Computed values

Compound & Case & Method & Isotropic ¹³C hyperfine coupling constant [MHz] & Dipolar ¹³C hyperfine coupling constant T (A∥ = a_iso + 2T) [MHz] & Integrated spin magnetization in the atom's Voronoi volume [electrons] \\
\hline
cubic diamond (C) & (Sn_C–N_C) defect complex, charge 0, spin 1/2, about Cs symmetry, nucleus: C with 4 C at 1.54 to 1.55 Å, 2.52 Å from the atom with the most spin, mean of 2 alike & DD-PBE0 on HSE06 geometries & 12.3 & 1.22 & 0.009 \\